Task: estimate the r²SCAN+rVV10 result for the etch step (*O)2SiF2 + HF(g) + NH3(g) → (*O)SiF3 + *OH + NH3(g) (HF breaking the Si-O back bond, with NH3 as the proton's relay; once the site has reacted with 1 HF) on (10-10) α-quartz SiO2 bearing 7.6 vicinal OH groups per nm² (1.31 nm² surface cell).
Answer: final-state length of the newly formed Si–F bond 1.58 angstrom and final-state length of the newly formed O–H bond 0.97 angstrom

Q: What does r²SCAN+rVV10 give for the etch step (*Ge)(*Si)(*SiF)SiF + F2(g) → (*Si)(*SiF)SiF2 + *GeF (F2 breaking the Si-Ge back bond; Ge in place of one of the site's Si neighbours) on Si(100)(2×1) with two F atoms per dimer (one on each Si) (1.18 nm² surface cell)?
A: The final-state length of the newly formed Si–F bond is 1.59 angstrom and the final-state length of the newly formed Ge–F bond is 1.83 angstrom.